Within r2SCAN+rVV10, tetragonal SiS2 [I-42d] is found to have a heat of formation of -0.75 eV atom⁻¹. As measured, SiS2 (Ibam) has a formation enthalpy of -250.6 kJ/mol (298 K).

Within Meep, on r2SCAN, ScTiO [P4/nmm, #129] is found to have an extinction ratio of the wire-grid polariser at a wavelength of 193 nm of 13.5 dB and a TM transmittance of the wire-grid polarizer at 193 nm of 25 %.